{"compound": "rhombohedral LiSr2InBr6", "space_group": "#146", "method": "r2SCAN+rVV10", "volume [Å³ per atom]": 33.9}
{"compound": "tetragonal Ti5Ru4Cu", "space_group": "#123", "method": "r2SCAN", "states at the Fermi level per eV per atom of its element (Ti 3d)": 0.66, "states at the Fermi level per eV per atom of its element (Ru 4d)": 0.17, "states at the Fermi level per eV per atom of its element (Cu 3d)": 0.29}
{"compound": "tetragonal Pd12CuAl3", "space_group": "#123", "method": "r2SCAN", "interband ε2 (3 eV)": 12, "interband ε2 (5 eV)": 6.0}
{"compound": "TiMoIr6", "space_group": "P-6m2", "method": "r2SCAN", "unscreened plasma energy of free electrons [eV]": 4.88, "least unscreened plasma energy over polarisations [eV]": 4.63, "sunlight absorbed by an opaque piece [%]": 38, "daylight through a 10 nm film [%]": 8, "width of hyperbolic range [eV]": 0.00, "mean interband ε2 from 800 to 2500 nm": 38}
{"compound": "tetragonal EuCo2Si2", "space_group": "#139", "method": "r2SCAN", "colour CIELAB (L*)": 70, "colour CIELAB (a*)": 5, "colour CIELAB (b*)": 0.00, "colour CIELAB (C*)": 5}
{"compound": "tetragonal ScCo2Si2", "space_group": "#139", "method": "r2SCAN", "elastic constant (C11) [GPa]": 291, "elastic constant (C12) [GPa]": 121, "elastic constant (C13) [GPa]": 104, "elastic constant (C33) [GPa]": 305, "elastic constant (C44) [GPa]": 107, "elastic constant (C66) [GPa]": 133}
{"compound": "Ba2CeTcO6", "space_group": "Fm-3m", "method": "HSE06", "computed band gap [eV]": 2.34}
{"compound": "NbFe2Pt3", "space_group": "P4/mmm", "method": "r2SCAN", "formation energy [eV per atom]": -0.46}
{"compound": "triclinic KAg2RuBr8", "space_group": "#2", "method": "r2SCAN+rVV10", "nearest neighbours (Ru–Br) [Å]": 2.47, "nearest neighbours (Ag–Br) [Å]": 2.60, "nearest neighbours (K–Br) [Å]": 3.18}
{"compound": "Ca3Ir2Ge3", "space_group": "Cmcm", "method": "r2SCAN", "permittivity at 633 nm (ε1)": -0.28, "permittivity at 633 nm (ε2)": 14}
{"compound": "rhombohedral NaCeIn4S8", "space_group": "#160", "method": "r2SCAN+rVV10", "nearest neighbours (In–S) [Å]": 2.52, "nearest neighbours (Na–S) [Å]": 2.59, "nearest neighbours (Ce–S) [Å]": 2.76}
{"compound": "monoclinic Pd2Au8In", "space_group": "#12", "method": "r2SCAN", "states at the Fermi level per eV per atom of its element (Pd 4d)": 0.40, "states at the Fermi level per eV per atom of its element (Au 5d)": 0.10, "states at the Fermi level per eV per atom of its element (In 5s)": 0.16, "states at the Fermi level per eV per atom of its element (In 5p)": 0.40}
{"compound": "LiV2I6", "space_group": "C2", "method": "r2SCAN+U+rVV10", "magnetic moment [μB per atom]": 0.56}
{"compound": "orthorhombic SrLa3Mg4", "space_group": "#47", "method": "r2SCAN", "mean Bader basin volume (Sr) [Å³]": 24.0, "mean Bader basin volume (La) [Å³]": 33.8, "mean Bader basin volume (Mg) [Å³]": 34.1}
{"compound": "Pd8Bi2As", "space_group": "C2/m", "method": "r2SCAN", "absorption of a small sphere in water (400 to 700 nm) [μm²/μm³]": 18, "absorption of a small sphere in water (700 to 1350 nm) [μm²/μm³]": 5.0}
{"compound": "orthorhombic Cs2InSb", "space_group": "#38", "method": "r2SCAN+rVV10", "hole mass (along c) [m_e]": 1.1, "hole mass (along b) [m_e]": 1.7, "hole mass (along a) [m_e]": 1.7}
{"compound": "YbAlO3 perovskite", "method": "r2SCAN", "electron effective mass [electron masses]": 20.00}
{"compound": "ZrI2", "space_group": "Pmn21", "method": "r2SCAN+rVV10", "hole density of states mass [m_e]": 1.3, "effective density of valence states at 300 K [per cm³]": 3.7e+19, "distance to the next valence band [eV]": 0.20}
{"compound": "orthorhombic Cs2CuBr4", "space_group": "#62", "method": "r2SCAN+rVV10", "bulk over shear modulus": 2.90, "longitudinal sound speed [km/s]": 2.26, "transverse sound speed [km/s]": 1.10, "mean sound speed [km/s]": 1.23, "Debye temperature [K]": 111, "minimum lattice thermal conductivity [W/(m K)]": 0.23}
{"compound": "tetragonal BaGeAs2", "space_group": "#122", "method": "HSE06", "computed band gap [eV]": 0.55}
{"compound": "Rb3Sc2Cl9", "space_group": "R-3c", "method": "r2SCAN + spin-orbit coupling", "valence spin splitting [meV]": 0.00, "valence spin splitting coefficient α [eV Å]": 0.00, "conduction spin splitting [meV]": 0.00, "conduction spin splitting coefficient α [eV Å]": 0.00}
{"compound": "tetragonal Sr2CuGa3Sn4", "space_group": "#115", "method": "r2SCAN", "wavelength (dip in reflectance) [nm]": 730, "reflectance (dip in reflectance) [%]": 56}
{"compound": "rhombohedral Mo15Se19", "space_group": "#167", "method": "r2SCAN", "bulk modulus [GPa]": 35}
{"compound": "orthorhombic La5Sn2Sb2", "space_group": "#64", "method": "r2SCAN+rVV10", "states at the Fermi level per eV per atom of its element (La 5d)": 1.07, "states at the Fermi level per eV per atom of its element (La 4f)": 0.074, "states at the Fermi level per eV per atom of its element (Sn 5s)": 0.008, "states at the Fermi level per eV per atom of its element (Sn 5p)": 0.12, "states at the Fermi level per eV per atom of its element (Sb 5s)": 0.009, "states at the Fermi level per eV per atom of its element (Sb 5p)": 0.076}